Relaxed structures from a DFT study of the etch step (*N)2(*NH)Si(NH2) + HF(g) + HF(g) → (*N)(*NH)SiF(NH2) + *NH + HF(g) (HF breaking the Si-N back bond (to *N), with a second HF as the proton's relay) on β-Si3N4(0001) with 6.0 NH2 and 6.0 NH per nm²

They can include metastable forms and reference structures, such as a clean host or a free molecule. Learned potentials proposed many of the starting structures, and made any amorphous part.

A slab (FH46N69Si45), relaxed in r2SCAN+rVV10 with the first 60 atoms held:
161
Lattice="13.1581 0 0 -6.5791 11.3953 0 0 0 25" pbc="T T F"
H 10.907 0.976 6
H 6.859 1.361 6
H 1.971 1.461 6
H 4.328 4.775 6
H 0.28 5.159 6
H 8.55 5.26 6
H -2.251 8.573 6
H 6.859 8.958 6
H 1.971 9.058 6
H 4.546 1.866 6.36
H -0.657 2.727 6.36
H 9.269 3.005 6.359
H -2.033 5.664 6.36
H 5.922 6.525 6.36
H 2.689 6.803 6.359
H 4.546 9.463 6.36
H -0.657 10.323 6.36
H -3.89 10.602 6.359
N 8.772 0 7.197
Si 10.487 0.212 7.197
Si 7.731 1.379 7.197
Si 1.52 2.207 7.197
N -0.203 2.392 7.197
N 4.609 2.426 7.197
N 8.752 2.779 7.197
N 2.193 3.798 7.197
Si 3.908 4.011 7.197
Si 1.152 5.177 7.197
Si 8.099 6.006 7.197
N -1.97 6.225 7.197
N 6.376 6.191 7.197
N 2.173 6.577 7.197
N -4.386 7.597 7.197
Si -2.672 7.809 7.197
Si 7.731 8.975 7.197
Si 1.52 9.804 7.197
N -0.203 9.989 7.197
N 4.609 10.023 7.197
N -4.406 10.375 7.197
N 4.386 0 8.649
N 10.985 1.02 8.649
N 1.97 1.372 8.649
N 6.783 1.406 8.649
Si 5.059 1.591 8.649
Si -1.152 2.42 8.649
Si 9.251 3.586 8.649
N -2.193 3.799 8.649
N 4.406 4.818 8.649
N 0.203 5.205 8.649
N 8.549 5.171 8.649
Si -1.52 5.389 8.649
Si 5.427 6.218 8.649
Si 2.672 7.384 8.649
N 4.386 7.597 8.649
N -2.173 8.617 8.649
N 1.97 8.969 8.649
N 6.782 9.003 8.649
Si 5.059 9.188 8.649
Si -1.152 10.017 8.649
Si -3.908 11.183 8.649
N 8.775 0.013 10.138
Si 10.5 0.212 10.114
Si 7.734 1.398 10.104
Si 1.506 2.208 10.093
N -0.216 2.391 10.114
N 4.625 2.419 10.093
N 8.761 2.793 10.095
Si 3.911 4.001 10.111
Si 1.156 5.194 10.118
Si 8.078 5.992 10.106
N -1.964 6.208 10.091
N 6.352 6.166 10.102
N 2.184 6.591 10.087
N 8.768 7.582 10.132
Si -2.668 7.79 10.097
Si 7.738 8.971 10.097
Si 1.514 9.816 10.097
N -0.212 9.987 10.091
N 4.622 10.019 10.094
N -4.392 10.361 10.077
N 2.189 3.797 10.16
N 2.007 1.327 11.47
Si 2.694 7.423 11.523
N 1.97 8.989 11.544
Si 5.087 9.188 11.549
Si -3.882 11.152 11.524
N 11.008 1.003 11.583
N 6.787 1.44 11.564
Si 5.066 1.587 11.555
Si -1.131 2.41 11.592
Si 9.256 3.597 11.554
N -2.186 3.792 11.635
N 4.368 4.796 11.587
N 8.526 5.163 11.56
N 0.219 5.256 11.578
Si -1.504 5.382 11.552
Si 5.402 6.189 11.566
N 4.407 7.604 11.622
N -2.169 8.593 11.551
N 6.803 9.023 11.554
Si -1.149 9.99 11.554
N -2.172 11.38 11.648
H 2.545 1.955 12.061
N 4.421 2.436 12.902
N 8.764 2.714 12.937
N -2.065 6.236 12.916
N 6.416 6.207 12.939
N 2.23 6.562 12.894
N -0.15 9.994 12.936
N 4.566 10.039 12.938
N -4.363 10.286 12.922
Si 10.472 0.208 13.033
Si 7.721 1.36 13.02
Si 8.109 5.997 13.021
Si -2.697 7.814 13.009
Si 7.721 8.952 13.019
Si 1.545 9.792 13.021
N -0.284 2.468 13.098
Si 3.815 4.037 13.064
Si 1.115 5.304 13.08
N 8.761 7.588 13.186
N 2.185 11.391 13.183
N 2.094 3.886 13.363
H 4.025 1.803 13.598
H 9.496 2.706 13.642
H -2.466 5.606 13.609
H 2.928 6.59 13.63
H 6.064 6.86 13.637
H 4.166 9.398 13.622
H -3.579 10.178 13.57
H -0.494 10.669 13.618
H -1.038 2.692 13.748
H 1.95 0.38 13.987
Si 1.158 2.607 14.002
N 6.686 1.311 14.4
N 8.664 5.164 14.432
H -0.567 6.224 14.402
N -2.238 8.707 14.416
N 6.726 8.906 14.428
N 2.095 8.964 14.434
N 10.879 1.039 14.506
N 2.074 1.257 14.494
H 5.994 2.04 14.504
N 4.36 4.891 14.451
N 0.24 5.627 14.513
H -1.256 8.905 14.543
H 8.324 4.223 14.576
H 5.344 5.059 14.589
H 1.729 8.038 14.616
H 6.064 9.656 14.56
H 11.839 1.026 14.821
H 0.069 4.9 15.188
H 10.269 0.779 15.27
H 7.127 1.091 15.281
H 3.865 4.711 15.312
H 8.607 5.706 15.283
H -2.66 8.381 15.274
H 7.227 8.704 15.282
H 2.068 9.528 15.272
H 2.041 1.09 15.49
F 0.575 3.049 15.463

A slab (F2H47N69Si45), relaxed in r2SCAN+rVV10 with the first 60 atoms held:
163
Lattice="13.1581 0 0 -6.5791 11.3953 0 0 0 25" pbc="T T F"
H 10.907 0.976 6
H 6.859 1.361 6
H 1.971 1.461 6
H 4.328 4.775 6
H 0.28 5.159 6
H 8.55 5.26 6
H -2.251 8.573 6
H 6.859 8.958 6
H 1.971 9.058 6
H 4.546 1.866 6.36
H -0.657 2.727 6.36
H 9.269 3.005 6.359
H -2.033 5.664 6.36
H 5.922 6.525 6.36
H 2.689 6.803 6.359
H 4.546 9.463 6.36
H -0.657 10.323 6.36
H -3.89 10.602 6.359
N 8.772 0 7.197
Si 10.487 0.212 7.197
Si 7.731 1.379 7.197
Si 1.52 2.207 7.197
N -0.203 2.392 7.197
N 4.609 2.426 7.197
N 8.752 2.779 7.197
N 2.193 3.798 7.197
Si 3.908 4.011 7.197
Si 1.152 5.177 7.197
Si 8.099 6.006 7.197
N -1.97 6.225 7.197
N 6.376 6.191 7.197
N 2.173 6.577 7.197
N -4.386 7.597 7.197
Si -2.672 7.809 7.197
Si 7.731 8.975 7.197
Si 1.52 9.804 7.197
N -0.203 9.989 7.197
N 4.609 10.023 7.197
N -4.406 10.375 7.197
N 4.386 0 8.649
N 10.985 1.02 8.649
N 1.97 1.372 8.649
N 6.783 1.406 8.649
Si 5.059 1.591 8.649
Si -1.152 2.42 8.649
Si 9.251 3.586 8.649
N -2.193 3.799 8.649
N 4.406 4.818 8.649
N 0.203 5.205 8.649
N 8.549 5.171 8.649
Si -1.52 5.389 8.649
Si 5.427 6.218 8.649
Si 2.672 7.384 8.649
N 4.386 7.597 8.649
N -2.173 8.617 8.649
N 1.97 8.969 8.649
N 6.782 9.003 8.649
Si 5.059 9.188 8.649
Si -1.152 10.017 8.649
Si -3.908 11.183 8.649
Si 10.49 0.2 10.098
Si 7.74 1.383 10.099
Si 1.507 2.21 10.096
N -0.22 2.389 10.095
N 4.616 2.413 10.098
N 8.758 2.791 10.097
N 2.191 3.798 10.123
Si 3.911 4.002 10.102
Si 1.16 5.192 10.105
Si 8.083 6.01 10.099
N -1.959 6.211 10.096
N 6.358 6.188 10.097
N 2.181 6.594 10.096
N -4.386 7.597 10.123
Si -2.666 7.796 10.1
Si 7.739 8.986 10.103
Si 1.508 9.802 10.106
N -0.218 9.987 10.093
N 4.622 10.012 10.097
N -4.399 10.389 10.096
N 2.195 11.393 10.12
Si 9.245 3.611 11.548
N 10.975 1.013 11.553
N 1.957 1.376 11.55
N 6.8 1.398 11.554
Si 5.081 1.582 11.551
Si -1.168 2.411 11.551
N 4.396 4.806 11.555
N 0.222 5.21 11.559
N 8.539 5.185 11.552
Si -1.493 5.389 11.559
Si 5.411 6.203 11.558
Si 2.662 7.407 11.562
N -2.178 8.604 11.552
N 1.958 8.983 11.561
N 6.8 9.011 11.558
Si 5.081 9.181 11.555
Si -1.161 10.001 11.552
Si -3.909 11.195 11.557
N -2.194 3.802 11.656
N 4.386 7.598 11.656
N -2.191 11.392 11.653
N -0.164 2.399 12.935
N 4.592 2.475 12.925
N 8.718 2.741 12.926
N 6.419 6.199 12.94
N -2.006 6.262 12.935
N 2.155 6.531 12.936
N -0.155 9.996 12.928
N 4.597 10.07 12.93
Si 10.467 0.218 13.003
Si 7.724 1.354 13.019
Si 1.533 2.227 12.993
Si 3.897 4.034 13.029
Si 1.138 5.165 13.043
Si 8.116 6.013 13.014
Si -2.68 7.827 13.017
Si 7.714 8.96 13.033
N -4.408 10.328 12.95
Si 1.538 9.794 13.05
N 8.773 -0.001 13.16
N 2.195 3.795 13.164
N -4.384 7.6 13.174
H -0.507 3.046 13.643
H -2.355 5.628 13.649
H 6.08 6.876 13.623
H -3.631 10.241 13.608
H 9.302 2.961 13.721
H 2.872 6.545 13.656
H 4.34 9.458 13.698
H -0.552 10.562 13.671
H 4.639 1.906 13.758
H 1.689 0.386 14.419
N 8.655 5.183 14.443
N -2.246 8.728 14.43
N 6.745 8.849 14.449
N 10.972 0.905 14.542
N 6.769 1.33 14.467
N 1.853 1.388 14.507
N 4.323 4.884 14.454
N 0.201 5.115 14.462
N 1.954 9.031 14.511
H 11.901 1.314 14.594
H 5.269 5.165 14.65
H -1.262 8.847 14.627
H 8.155 4.342 14.694
H -0.482 5.817 14.688
H 1.757 8.058 14.673
H 6.076 9.545 14.745
H 6.364 2.196 14.791
H 2.78 1.518 14.894
H 10.328 1.545 14.989
H 7.192 0.826 15.234
H 0.356 4.437 15.195
H 2.629 9.417 15.157
H 3.754 4.763 15.277
H 8.725 5.789 15.25
H -2.746 8.453 15.265
H 7.218 8.463 15.253
H 0.867 2.005 15.44
H 4.402 11.103 15.431
F 4.386 10.222 15.94
F 0.146 2.482 15.973

A slab (F2H47N69Si45), relaxed in r2SCAN+rVV10 with the first 60 atoms held:
163
Lattice="13.1581 0 0 -6.5791 11.3953 0 0 0 25" pbc="T T F"
H 10.907 0.976 6
H 6.859 1.361 6
H 1.971 1.461 6
H 4.328 4.775 6
H 0.28 5.159 6
H 8.55 5.26 6
H -2.251 8.573 6
H 6.859 8.958 6
H 1.971 9.058 6
H 4.546 1.866 6.36
H -0.657 2.727 6.36
H 9.269 3.005 6.359
H -2.033 5.664 6.36
H 5.922 6.525 6.36
H 2.689 6.803 6.359
H 4.546 9.463 6.36
H -0.657 10.323 6.36
H -3.89 10.602 6.359
N 8.772 0 7.197
Si 10.487 0.212 7.197
Si 7.731 1.379 7.197
Si 1.52 2.207 7.197
N -0.203 2.392 7.197
N 4.609 2.426 7.197
N 8.752 2.779 7.197
N 2.193 3.798 7.197
Si 3.908 4.011 7.197
Si 1.152 5.177 7.197
Si 8.099 6.006 7.197
N -1.97 6.225 7.197
N 6.376 6.191 7.197
N 2.173 6.577 7.197
N -4.386 7.597 7.197
Si -2.672 7.809 7.197
Si 7.731 8.975 7.197
Si 1.52 9.804 7.197
N -0.203 9.989 7.197
N 4.609 10.023 7.197
N -4.406 10.375 7.197
N 4.386 0 8.649
N 10.985 1.02 8.649
N 1.97 1.372 8.649
N 6.783 1.406 8.649
Si 5.059 1.591 8.649
Si -1.152 2.42 8.649
Si 9.251 3.586 8.649
N -2.193 3.799 8.649
N 4.406 4.818 8.649
N 0.203 5.205 8.649
N 8.549 5.171 8.649
Si -1.52 5.389 8.649
Si 5.427 6.218 8.649
Si 2.672 7.384 8.649
N 4.386 7.597 8.649
N -2.173 8.617 8.649
N 1.97 8.969 8.649
N 6.782 9.003 8.649
Si 5.059 9.188 8.649
Si -1.152 10.017 8.649
Si -3.908 11.183 8.649
Si 10.492 0.2 10.096
Si 7.739 1.382 10.101
Si 1.508 2.212 10.094
N -0.22 2.39 10.099
N 4.614 2.412 10.1
N 8.759 2.79 10.098
N 2.191 3.799 10.112
Si 3.91 4.003 10.101
Si 1.161 5.192 10.1
Si 8.085 6.01 10.099
N -1.964 6.211 10.095
N 6.36 6.189 10.096
N 2.18 6.595 10.098
N -4.387 7.597 10.122
Si -2.667 7.797 10.1
Si 7.738 8.985 10.102
Si 1.508 9.802 10.107
N -0.218 9.987 10.094
N 4.621 10.012 10.096
N -4.4 10.387 10.094
N 2.196 11.393 10.122
N 1.959 1.375 11.544
Si 9.247 3.611 11.549
N 4.396 4.811 11.55
N 10.98 1.012 11.552
N 6.798 1.392 11.556
Si 5.078 1.579 11.553
Si -1.161 2.41 11.562
N 0.217 5.213 11.551
N 8.544 5.186 11.553
Si -1.498 5.391 11.557
Si 5.412 6.203 11.557
Si 2.664 7.407 11.564
N -2.178 8.6 11.552
N 1.957 8.982 11.562
N 6.799 9.006 11.557
Si 5.081 9.179 11.554
Si -1.163 9.999 11.553
Si -3.914 11.192 11.556
N -2.19 3.801 11.661
N 4.387 7.597 11.656
N -2.194 11.389 11.652
N 4.59 2.471 12.927
N 8.713 2.744 12.926
N 6.416 6.189 12.942
N -1.999 6.263 12.94
N 2.158 6.537 12.945
N -0.157 9.992 12.929
N 4.592 10.068 12.929
N -4.422 10.33 12.943
Si 10.458 0.213 12.993
Si 7.722 1.357 13.021
Si 1.544 2.227 12.987
N -0.161 2.403 12.964
Si 3.9 4.033 13.021
Si 1.145 5.165 13.018
Si 8.114 6.013 13.015
Si -2.68 7.828 13.021
Si 7.712 8.96 13.034
N 2.198 3.801 13.102
Si 1.535 9.792 13.051
N -4.384 7.598 13.174
N 2.188 11.394 13.16
H -0.445 3.156 13.598
H 2.897 6.503 13.645
H 6.072 6.856 13.632
H -3.677 10.287 13.637
H 9.239 3.021 13.742
H -2.329 5.629 13.661
H 4.333 9.455 13.695
H -0.567 10.534 13.682
H 4.773 1.965 13.783
H 11.922 1.354 14.417
N 0.172 5.027 14.431
N 8.646 5.181 14.45
N -2.245 8.724 14.436
N 6.744 8.845 14.449
N 11.002 0.927 14.509
N 6.778 1.344 14.477
N 1.947 1.436 14.508
N 4.283 4.88 14.463
N 1.959 9.037 14.515
H 2.919 1.153 14.568
H -1.261 8.822 14.646
H 1.406 0.589 14.657
H 8.097 4.381 14.732
H 5.233 5.132 14.682
H -0.428 5.797 14.682
H 1.811 8.053 14.66
H 6.434 2.221 14.841
H 6.07 9.534 14.751
H 10.379 1.604 14.93
H 7.175 0.79 15.225
H 0.669 4.651 15.235
H 8.757 5.802 15.241
H 7.207 8.44 15.25
H 2.629 9.438 15.157
H 3.742 4.61 15.276
H -2.759 8.46 15.266
H 4.455 11.149 15.42
H 1.879 2.543 15.59
F 4.438 10.275 15.942
F 1.924 3.31 16.229

A slab (H45N69Si45), relaxed in r2SCAN+rVV10 with the first 60 atoms held:
159
Lattice="13.1581 0 0 -6.5791 11.3953 0 0 0 25" pbc="T T F"
H 10.907 0.976 6
H 6.859 1.361 6
H 1.971 1.461 6
H 4.328 4.775 6
H 0.28 5.159 6
H 8.55 5.26 6
H -2.251 8.573 6
H 6.859 8.958 6
H 1.971 9.058 6
H 4.546 1.866 6.36
H -0.657 2.727 6.36
H 9.269 3.005 6.359
H -2.033 5.664 6.36
H 5.922 6.525 6.36
H 2.689 6.803 6.359
H 4.546 9.463 6.36
H -0.657 10.323 6.36
H -3.89 10.602 6.359
N 8.772 0 7.197
Si 10.487 0.212 7.197
Si 7.731 1.379 7.197
Si 1.52 2.207 7.197
N -0.203 2.392 7.197
N 4.609 2.426 7.197
N 8.752 2.779 7.197
N 2.193 3.798 7.197
Si 3.908 4.011 7.197
Si 1.152 5.177 7.197
Si 8.099 6.006 7.197
N -1.97 6.225 7.197
N 6.376 6.191 7.197
N 2.173 6.577 7.197
N -4.386 7.597 7.197
Si -2.672 7.809 7.197
Si 7.731 8.975 7.197
Si 1.52 9.804 7.197
N -0.203 9.989 7.197
N 4.609 10.023 7.197
N -4.406 10.375 7.197
N 4.386 0 8.649
N 10.985 1.02 8.649
N 1.97 1.372 8.649
N 6.783 1.406 8.649
Si 5.059 1.591 8.649
Si -1.152 2.42 8.649
Si 9.251 3.586 8.649
N -2.193 3.799 8.649
N 4.406 4.818 8.649
N 0.203 5.205 8.649
N 8.549 5.171 8.649
Si -1.52 5.389 8.649
Si 5.427 6.218 8.649
Si 2.672 7.384 8.649
N 4.386 7.597 8.649
N -2.173 8.617 8.649
N 1.97 8.969 8.649
N 6.782 9.003 8.649
Si 5.059 9.188 8.649
Si -1.152 10.017 8.649
Si -3.908 11.183 8.649
N 8.772 0 10.131
Si 10.493 0.2 10.102
Si 7.738 1.39 10.102
Si 1.506 2.208 10.102
N -0.219 2.392 10.095
N 4.617 2.413 10.095
N 8.76 2.792 10.095
N 2.193 3.798 10.131
Si 3.914 3.999 10.102
Si 1.159 5.189 10.102
Si 8.085 6.006 10.102
N -1.962 6.212 10.095
N 6.36 6.19 10.095
N 2.181 6.591 10.095
N -4.386 7.597 10.131
Si -2.665 7.797 10.102
Si 7.738 8.987 10.102
Si 1.506 9.805 10.102
N -0.219 9.988 10.095
N 4.618 10.01 10.095
N -4.398 10.389 10.095
N 4.386 0 11.648
N 10.99 1.003 11.556
N 1.952 1.376 11.556
N 6.795 1.42 11.556
Si 5.075 1.587 11.556
Si -1.163 2.408 11.556
Si 9.246 3.602 11.556
N -2.193 3.798 11.649
N 4.411 4.801 11.556
N 0.216 5.218 11.556
N 8.531 5.175 11.556
Si -1.504 5.385 11.556
Si 5.416 6.206 11.556
Si 2.667 7.4 11.556
N 4.386 7.597 11.649
N -2.168 8.599 11.556
N 1.952 8.973 11.556
N 6.795 9.016 11.556
Si 5.075 9.184 11.556
Si -1.163 10.005 11.556
Si -3.912 11.198 11.556
N -0.157 2.42 12.938
N 4.562 2.452 12.938
N 8.754 2.725 12.938
N 6.422 6.218 12.938
N -2.017 6.251 12.938
N 2.174 6.523 12.938
N -0.157 10.018 12.938
N 4.562 10.049 12.938
N -4.405 10.322 12.938
Si 10.477 0.227 13.019
Si 7.724 1.363 13.019
Si 1.538 2.209 13.019
Si 3.897 4.025 13.019
Si 1.144 5.161 13.019
Si 8.116 6.007 13.019
Si -2.682 7.824 13.019
Si 7.724 8.96 13.019
Si 1.537 9.806 13.019
N 8.772 0 13.183
N 2.193 3.799 13.183
N -4.386 7.597 13.183
H 4.147 1.819 13.621
H 9.51 2.68 13.62
H -0.497 3.098 13.619
H -2.433 5.618 13.62
H 2.932 6.477 13.619
H 6.082 6.896 13.62
H 4.144 9.416 13.62
H -3.648 10.278 13.62
H -0.497 10.696 13.62
N 10.917 1.129 14.427
N 6.722 1.293 14.427
N 2.098 1.377 14.427
N 4.337 4.927 14.427
N 0.144 5.091 14.427
N 8.678 5.175 14.427
N -2.241 8.726 14.426
N 6.722 8.89 14.427
N 2.098 8.973 14.426
H 1.783 0.427 14.56
H 11.898 1.333 14.558
H 6.055 2.04 14.559
H 8.365 4.224 14.559
H 5.316 5.132 14.563
H -0.523 5.837 14.563
H 1.787 8.021 14.555
H -1.261 8.933 14.557
H 6.053 9.635 14.559
H 10.489 0.802 15.282
H 7.219 1.085 15.281
H 2.029 1.913 15.281
H 3.902 4.608 15.281
H 0.638 4.875 15.281
H 8.612 5.71 15.282
H -2.67 8.402 15.282
H 7.217 8.679 15.282
H 2.026 9.505 15.282

A slab (H45N69Si45), relaxed in r2SCAN+rVV10 with the first 60 atoms held:
159
Lattice="13.1581 0 0 -6.5791 11.3953 0 0 0 25" pbc="T T F"
H 10.907 0.976 6
H 6.859 1.361 6
H 1.971 1.461 6
H 4.328 4.775 6
H 0.28 5.159 6
H 8.55 5.26 6
H -2.251 8.573 6
H 6.859 8.958 6
H 1.971 9.058 6
H 4.546 1.866 6.36
H -0.657 2.727 6.36
H 9.269 3.005 6.359
H -2.033 5.664 6.36
H 5.922 6.525 6.36
H 2.689 6.803 6.359
H 4.546 9.463 6.36
H -0.657 10.323 6.36
H -3.89 10.602 6.359
N 8.772 0 7.197
Si 10.487 0.212 7.197
Si 7.731 1.379 7.197
Si 1.52 2.207 7.197
N -0.203 2.392 7.197
N 4.609 2.426 7.197
N 8.752 2.779 7.197
N 2.193 3.798 7.197
Si 3.908 4.011 7.197
Si 1.152 5.177 7.197
Si 8.099 6.006 7.197
N -1.97 6.225 7.197
N 6.376 6.191 7.197
N 2.173 6.577 7.197
N -4.386 7.597 7.197
Si -2.672 7.809 7.197
Si 7.731 8.975 7.197
Si 1.52 9.804 7.197
N -0.203 9.989 7.197
N 4.609 10.023 7.197
N -4.406 10.375 7.197
N 4.386 0 8.649
N 10.985 1.02 8.649
N 1.97 1.372 8.649
N 6.783 1.406 8.649
Si 5.059 1.591 8.649
Si -1.152 2.42 8.649
Si 9.251 3.586 8.649
N -2.193 3.799 8.649
N 4.406 4.818 8.649
N 0.203 5.205 8.649
N 8.549 5.171 8.649
Si -1.52 5.389 8.649
Si 5.427 6.218 8.649
Si 2.672 7.384 8.649
N 4.386 7.597 8.649
N -2.173 8.617 8.649
N 1.97 8.969 8.649
N 6.782 9.003 8.649
Si 5.059 9.188 8.649
Si -1.152 10.017 8.649
Si -3.908 11.183 8.649
N 8.772 0 10.131
Si 10.493 0.2 10.102
Si 7.738 1.39 10.102
Si 1.506 2.208 10.102
N -0.219 2.392 10.095
N 4.618 2.413 10.095
N 8.759 2.792 10.095
N 2.193 3.798 10.131
Si 3.914 3.999 10.102
Si 1.159 5.189 10.102
Si 8.085 6.006 10.102
N -1.962 6.212 10.095
N 6.36 6.19 10.095
N 2.181 6.591 10.095
N -4.386 7.597 10.13
Si -2.665 7.797 10.102
Si 7.738 8.987 10.102
Si 1.506 9.805 10.102
N -0.219 9.988 10.095
N 4.617 10.01 10.095
N -4.398 10.389 10.095
N 4.386 0 11.649
N 10.991 1.002 11.556
N 1.953 1.376 11.556
N 6.795 1.419 11.556
Si 5.075 1.587 11.556
Si -1.163 2.408 11.556
Si 9.246 3.602 11.556
N -2.193 3.798 11.649
N 4.411 4.801 11.556
N 0.216 5.218 11.556
N 8.531 5.175 11.556
Si -1.504 5.385 11.556
Si 5.416 6.207 11.556
Si 2.667 7.4 11.556
N 4.386 7.597 11.649
N -2.168 8.599 11.556
N 1.952 8.973 11.556
N 6.795 9.017 11.556
Si 5.075 9.184 11.556
Si -1.163 10.005 11.556
Si -3.912 11.199 11.556
N -0.157 2.421 12.938
N 4.563 2.453 12.938
N 8.752 2.725 12.938
N 6.422 6.218 12.938
N -2.018 6.25 12.938
N 2.175 6.523 12.938
N -0.157 10.016 12.938
N 4.562 10.05 12.937
N -4.405 10.322 12.938
Si 10.476 0.227 13.019
Si 7.723 1.362 13.019
Si 1.538 2.209 13.019
Si 3.898 4.025 13.019
Si 1.145 5.161 13.019
Si 8.116 6.007 13.019
Si -2.682 7.824 13.019
Si 7.723 8.96 13.019
Si 1.537 9.805 13.019
N 8.772 0 13.184
N 2.194 3.799 13.183
N -4.386 7.597 13.184
H 4.147 1.82 13.621
H 9.508 2.684 13.62
H -0.495 3.101 13.619
H -2.437 5.617 13.619
H 2.932 6.478 13.62
H 6.081 6.895 13.62
H 4.149 9.417 13.621
H -3.649 10.278 13.62
H -0.497 10.693 13.62
N 10.916 1.13 14.425
N 6.723 1.291 14.427
N 2.099 1.377 14.427
N 4.338 4.928 14.427
N 0.142 5.091 14.426
N 8.677 5.174 14.426
N -2.241 8.726 14.427
N 6.722 8.891 14.427
N 2.098 8.973 14.427
H 1.785 0.427 14.561
H 11.894 1.34 14.561
H 6.058 2.038 14.568
H 8.362 4.224 14.559
H 5.318 5.132 14.561
H -0.528 5.836 14.553
H 1.784 8.023 14.563
H -1.261 8.93 14.559
H 6.057 9.64 14.561
H 10.477 0.823 15.281
H 7.215 1.065 15.28
H 2.035 1.913 15.281
H 3.906 4.605 15.281
H 0.639 4.889 15.282
H 8.61 5.709 15.281
H -2.67 8.401 15.282
H 7.218 8.679 15.281
H 2.039 9.51 15.281

A slab (H45N69Si45), relaxed in r2SCAN+rVV10 with the first 60 atoms held:
159
Lattice="13.1581 0 0 -6.5791 11.3953 0 0 0 25" pbc="T T F"
H 10.907 0.976 6
H 6.859 1.361 6
H 1.971 1.461 6
H 4.328 4.775 6
H 0.28 5.159 6
H 8.55 5.26 6
H -2.251 8.573 6
H 6.859 8.958 6
H 1.971 9.058 6
H 4.546 1.866 6.36
H -0.657 2.727 6.36
H 9.269 3.005 6.359
H -2.033 5.664 6.36
H 5.922 6.525 6.36
H 2.689 6.803 6.359
H 4.546 9.463 6.36
H -0.657 10.323 6.36
H -3.89 10.602 6.359
N 8.772 0 7.197
Si 10.487 0.212 7.197
Si 7.731 1.379 7.197
Si 1.52 2.207 7.197
N -0.203 2.392 7.197
N 4.609 2.426 7.197
N 8.752 2.779 7.197
N 2.193 3.798 7.197
Si 3.908 4.011 7.197
Si 1.152 5.177 7.197
Si 8.099 6.006 7.197
N -1.97 6.225 7.197
N 6.376 6.191 7.197
N 2.173 6.577 7.197
N -4.386 7.597 7.197
Si -2.672 7.809 7.197
Si 7.731 8.975 7.197
Si 1.52 9.804 7.197
N -0.203 9.989 7.197
N 4.609 10.023 7.197
N -4.406 10.375 7.197
N 4.386 0 8.649
N 10.985 1.02 8.649
N 1.97 1.372 8.649
N 6.783 1.406 8.649
Si 5.059 1.591 8.649
Si -1.152 2.42 8.649
Si 9.251 3.586 8.649
N -2.193 3.799 8.649
N 4.406 4.818 8.649
N 0.203 5.205 8.649
N 8.549 5.171 8.649
Si -1.52 5.389 8.649
Si 5.427 6.218 8.649
Si 2.672 7.384 8.649
N 4.386 7.597 8.649
N -2.173 8.617 8.649
N 1.97 8.969 8.649
N 6.782 9.003 8.649
Si 5.059 9.188 8.649
Si -1.152 10.017 8.649
Si -3.908 11.183 8.649
N 8.772 0 10.13
Si 10.493 0.2 10.102
Si 7.738 1.39 10.102
Si 1.506 2.208 10.102
N -0.219 2.391 10.095
N 4.617 2.413 10.095
N 8.76 2.792 10.095
N 2.193 3.798 10.131
Si 3.914 3.999 10.102
Si 1.159 5.188 10.101
Si 8.085 6.007 10.102
N -1.961 6.212 10.095
N 6.36 6.19 10.095
N 2.181 6.591 10.095
N -4.386 7.597 10.131
Si -2.665 7.797 10.102
Si 7.738 8.987 10.102
Si 1.506 9.805 10.102
N -0.219 9.988 10.095
N 4.617 10.01 10.095
N -4.398 10.389 10.095
N 4.386 0 11.649
N 10.99 1.003 11.556
N 1.952 1.376 11.556
N 6.795 1.419 11.556
Si 5.075 1.587 11.556
Si -1.163 2.409 11.556
Si 9.246 3.602 11.556
N -2.193 3.799 11.649
N 4.41 4.801 11.556
N 0.216 5.218 11.556
N 8.532 5.175 11.556
Si -1.504 5.386 11.556
Si 5.416 6.206 11.556
Si 2.667 7.4 11.556
N 4.386 7.597 11.649
N -2.169 8.6 11.556
N 1.952 8.973 11.556
N 6.795 9.016 11.556
Si 5.075 9.184 11.556
Si -1.163 10.005 11.556
Si -3.912 11.198 11.556
N -0.157 2.421 12.938
N 4.562 2.452 12.938
N 8.753 2.725 12.939
N 6.422 6.217 12.938
N -2.015 6.252 12.938
N 2.173 6.524 12.938
N -0.157 10.016 12.938
N 4.562 10.049 12.938
N -4.405 10.322 12.938
Si 10.476 0.227 13.019
Si 7.724 1.363 13.019
Si 1.537 2.209 13.019
Si 3.897 4.025 13.019
Si 1.144 5.161 13.019
Si 8.116 6.007 13.019
Si -2.682 7.824 13.019
Si 7.723 8.959 13.019
Si 1.537 9.806 13.019
N 8.772 0 13.183
N 2.193 3.799 13.183
N -4.386 7.597 13.183
H 4.145 1.82 13.62
H 9.51 2.68 13.621
H -0.495 3.101 13.618
H -2.428 5.619 13.622
H 2.93 6.48 13.621
H 6.08 6.891 13.622
H 4.144 9.416 13.62
H -3.648 10.277 13.62
H -0.497 10.693 13.62
N 10.917 1.13 14.426
N 6.722 1.292 14.427
N 2.098 1.377 14.426
N 4.337 4.927 14.427
N 0.144 5.09 14.428
N 8.679 5.177 14.427
N -2.243 8.726 14.427
N 6.723 8.889 14.427
N 2.099 8.974 14.427
H 1.786 0.425 14.558
H 11.897 1.337 14.554
H 6.055 2.038 14.562
H 8.363 4.228 14.567
H 5.318 5.127 14.563
H -0.518 5.839 14.568
H 1.787 8.024 14.562
H -1.264 8.93 14.565
H 6.056 9.636 14.563
H 10.494 0.799 15.282
H 7.218 1.079 15.281
H 2.031 1.91 15.282
H 3.903 4.603 15.28
H 0.641 4.87 15.28
H 8.622 5.716 15.279
H -2.681 8.409 15.281
H 7.218 8.673 15.281
H 2.037 9.51 15.281
